DFT results

Cu4Ga3NiTe8 (P-4, No. 81) was studied in r2SCAN, where its largest atomic magnetic moment equals 1.04 Bohr magnetons, its magnetization equals 0.00 T, its absolute spin polarisation at the Fermi level equals 0.00 % and its energy gain of the FM state over the most stable alternative spin configuration equals -29 meV per magnetic atom.
Bi4Co6O19 (I23, No. 197) was studied in r2SCAN, where its largest atomic magnetic moment equals 0.76 Bohr magnetons, its magnetization equals 0.30 T, its absolute spin polarisation at the Fermi level equals 100 % and its energy gain of the FM state over the most stable alternative spin configuration equals 21 meV per magnetic atom.
PbMn15S16 (R-3m) was studied in HSE06, where its largest atomic magnetic moment equals 4.46 Bohr magnetons, its magnetization equals 0.10 T and its energy gain of the FM state over the most stable alternative spin configuration equals -59.5 meV per magnetic atom.
CoPoV (F-43m, No. 216) was studied in r2SCAN, where its largest atomic magnetic moment equals 2.51 Bohr magnetons, its magnetization equals 0.41 T and its absolute spin polarisation at the Fermi level equals 100 %.